## Y2Co3Al [No. 166], no spin
r²SCAN results
E_form: -0.1 eV atom⁻¹

## PbTe3 [P4/mmm]
r²SCAN+rVV10 results
E_form: -0.2 eV atom⁻¹

## NbV5C3 [No. 12]
r²SCAN+rVV10 results
E_form: -0.5 eV atom⁻¹

## Ti6Co7Ga16 [No. 139]
r²SCAN results
E_form: -0.3 eV atom⁻¹

## PtSnTe [No. 29]
r²SCAN results
E_form: -0.6 eV atom⁻¹

## IrAl5 [I4/mcm]
r²SCAN results
E_form: -0.5 eV atom⁻¹

## LiZr3Te6 [No. 164]
r²SCAN results
E_form: -1.1 eV atom⁻¹

## GdVO4 [I41/amd]
r²SCAN results
E_form: -3.3 eV atom⁻¹